Q: What does r2SCAN+U give for Ba₃CePu₂O₉ (P3̄m1)?
A: The formation energy is -3.37 eV/atom.